DFT results

Calculations on the (100) surface of BaNiZnAs2 (I-4m2) (8.2 Å film) with PBEsol yield an average nearest-neighbor distance of 2.556 Å, a film thickness measured between the outermost atomic centers of 7.338 Å and a shortest interatomic distance of 2.285 Å.
Calculations on cadmium on the indium site (CdIn) (6-fold site) in Ba2In2O5 (Pmm2) (12.5% Cd substitution) with r2SCANh yield a calculated HOMO-LUMO gap of 0.000 eV.
Calculations on Ti3Ag(100) surface (P4/nmm) (8.6 Å thick layer) with r2SCAN yield an E_vac − E_F of 3.47 eV.
With PBEsol, we obtain for Na2PdH6(111) surface (Fm-3m) (4.2 Å thick layer) a conduction band minimum below the vacuum level of 2.12 eV.
Calculations on antimony on the sulfur site (SbS) (5-fold site) in NpS2 (P4/nmm) (12.5% Sb substitution) with rev-vdW-DF2 yield a DOS within ~0.4 eV of E_F of 1.961 states/eV per atom, a degree of spin polarisation around E_F of 81.23 %, a net spin magnetic moment per cell of 12.08 μB and a maximum atom-resolved spin moment of 3.463 μB.
With r2SCAN, we obtain for a neutral missing oxygen atom (VO) in Zr6AlO (R-3) (simulation box of 32 atoms) an avg. 1NN radial relaxation around the defect (+ outward, − inward) of -0.032 Å and a largest host-atom relaxation distance of 0.041 Å.
Calculations on a neutral C interstitial in ZnAl (P4/nmm) (32-atom cell, Al-rich) with AM05 (remark: doubtful: it includes the strain energy of another functional's geometry) yield an E_form of 1.47 eV.
Calculations on cadmium on the silver site (CdAg) in Ag3NbS4 (P-43m) (substituted fraction x = 1/12) with r2SCAN yield a calculated largest eigenvalue gap in the neighborhood of the Fermi level of 1.175 eV and a calculated HOMO-LUMO gap of 0.361 eV.
Calculations on Ti2Si3 (P63/mmc) with PBEsol yield a DOS within ~0.4 eV of E_F of 0.537 states/eV per atom.
With HSE06, we obtain for TiSi2C3 (Imm2) a calculated band gap E_g of 1.84 eV.
Calculations on MgSiO3 (Cm) with r2SCAN yield a calculated band gap E_g of 2.12 eV. In the lab, MgSiO3 (enstatite, Pbca) shows a band gap of 8.8 eV (300 K, normal-incidence specular reflectance).
Calculations on BaMg6Zn4 (P-6m2) with r2SCAN+SOC (remark: doubtful) yield a DOS within ~0.4 eV of E_F of 0.369 states/eV per atom.
With r2SCAN, we obtain for TaMoN(010) surface (Cm) (5.9 Å thick layer) (remark: doubtful: the cells may differ in a second way, such as a distortion that only some of them made, so their differences needn't come from the stated change) a DOS within ~0.2 eV of E_F of 0.563 states/eV per atom.
Calculations on scandium on the barium site (ScBa) in tetragonal BaO2 (I4/mmm) (8.33% Sc substitution) with r2SCAN+D3(BJ) yield a net spin magnetic moment per cell of 1 μB and a maximum atom-resolved spin moment of 0.653 μB.
Calculations on Mg2RhSi(11-20) surface (P63/mmc) (10.4 Å thick layer) with r2SCAN yield a surface formation energy of 1.41 J/m².
With r2SCAN, we obtain for Mg5Sb(100) surface (Cmmm) (11.1 Å thick layer) an average nearest-neighbor distance of 3.123 Å, a film thickness measured between the outermost atomic centers of 9.251 Å and a shortest interatomic distance of 3.067 Å.
With r2SCAN, we obtain for Cr substituting for Ca (11-fold site) in Ca3SiO (Imma) (1 in 18) an energy of substitution of 2.41 eV.
Calculations on a neutral aluminum-on-yttrium antisite defect (AlY) in Y2Au3Al4Sn (P-4m2) (simulation box of 40 atoms) with r2SCAN+SOC yield a DOS within ~0.4 eV of E_F of 0.288 states/eV per atom.
Calculations on a neutral Sb vacancy (site 1 of 2) in Sb3Se4 (R-3m) (49-atom cell, Se-rich) with r2SCAN+D3(BJ) yield an E_form of -1.81 eV.
With r2SCAN+SOC, we obtain for lead on the aluminum site (PbAl) in Ir3RhAl4 (I4/mmm) (substituted fraction x = 1/16) (remark: doubtful: it includes the strain energy of another functional's geometry) an energy of substitution of 4.83 eV.
With rev-vdW-DF2, we obtain for GaAl7P7As (Cm) a formation energy of -0.61 eV/atom.
With LDA, we obtain for a slab cut parallel to the (11-20) plane of IrCu3Al6 (approx. thickness 8 Å, Ti instead of the outermost Al) (remark: doubtful) an E_vac − E_F of 3.66 eV.
With HSE12s, we obtain for gold on the ruthenium site (AuRu) in RuSn2 (I4/mcm) (substituted fraction x = 1/8) a DOS within ~0.4 eV of E_F of 0.381 states/eV per atom.
Calculations on a neutral missing gallium atom (VGa) in AgGaGeSe4 (I-4) (56-atom cell, μ_i = μ_i(pure element)) with r2SCAN+D3(BJ) yield an E_form of 3.71 eV.
With HSE06, we obtain for zinc on the copper site (ZnCu) in K5CuSb2 (R-3m) (substituted fraction x = 1/4) (remark: doubtful: it includes the strain energy of another functional's geometry) an energy of substitution of 0.59 eV.
With r2SCAN, we obtain for a neutral missing copper atom (VCu) (4-fold site) in MgCu2O4 (Imma) (simulation box of 28 atoms) an avg. 1NN radial relaxation around the defect (+ outward, − inward) of 0.172 Å and a largest host-atom relaxation distance of 0.217 Å.
Calculations on In7P5Sb2 (P1) with B3LYP yield a calculated largest eigenvalue gap in the neighborhood of the Fermi level of 0.829 eV and a calculated HOMO-LUMO gap of 0.829 eV.
Calculations on HfPdNiAl (P-3m1) with MGGAC yield a DOS within ~0.4 eV of E_F of 0.496 states/eV per atom.
Calculations on CaAg2SnGe (Cmcm) with MS-PBEl (remark: doubtful: it includes the strain energy of another functional's geometry) yield an enthalpy of mixing ΔH_mix from the I4/mmm end members CaAg2Ge2 and CaAg2Sn2 of 8.078 meV per atom.
With PBEsol, we obtain for CaLa2Pd (Pnma) a formation energy of -0.37 eV/atom.
With HSE06, we obtain for Si8C2Sn3Ge3 (C2) (remark: doubtful: it includes the strain energy of another functional's geometry) an enthalpy of mixing ΔH_mix from the Pmm2 end members Si4CGe3 and Si4CSn3 of 23.06 meV per atom.
Calculations on tantalum on the yttrium site (TaY) in MgLa2Y (P4mm) (substituted fraction x = 1/8) with r2SCAN+SOC (remark: doubtful: the cells may differ in a second way, such as a distortion that only some of them made, so their differences needn't come from the stated change) yield a DOS within ~0.4 eV of E_F of 1.150 states/eV per atom.